First-principles data

crystal; case; method; remark; result
amorphous SiO2 with 4.1 OH per nm²; "HfCl4 adsorbed on a full inhibitor layer of phenol (bound by phenol + OH* → C6H5O* + H2O; 4.1 per nm²), 1.45 nm² cell, gas at 10 Pa"; transition-state theory on rev-vdW-DF2//r2SCAN+rVV10; "not checked against measurements; one patch of a glass that a learned potential made; the slab has a lower form; with estimated vibrations"; log10 θ_mol,eq (fractional, non-reactive) at 250 °C -9.0
hydroxylated monoclinic ZrO2(-111), with 4.5 bridging OH per nm², carrying the product of O-H* + RuCpEt(CO)2 → O-RuEt(CO)2* + CpH; reaction RuEt(CO)2* + H2 → RuH(CO)2* + C2H6, 1.33 nm² surface unit cell; r2SCAN+rVV10; "not checked against measurements; the reference surface relaxed to a lower form"; "reaction energy from the separated reactants to the adsorbed products -0.76 eV; ΔE, separated reactants → separated products -0.39 eV; overall reaction energy, separated reactants to separated products (annealed surface) -0.71 eV; energy cost of desorbing the volatile by-product 0.37 eV"